Calculated properties

Task: estimate the DFT-PBEsol result for tetragonal LaAgTi₂O₆ in P4/mmm (remark: doubtful: it includes the strain energy of another functional's geometry).
Answer: formation energy from the elements -2.77 eV atom⁻¹